| compound | symmetry | theory | theoretical least direct gap [eV] |
|---|---|---|---|
| CsBaLuTe$_3$ | Cmcm, #63 | DFT (PBE) | 2.10 |